First-principles data

r²SCAN run on α-Ga2O3 (R-3c) finished: theoretical direct gap E_g^dir = 3.81 eV [observed: smallest direct gap 5.32 eV (corundum)]
HSE run on Ag10Si4O13 (P-1) finished: theoretical direct gap E_g^dir = 1.69 eV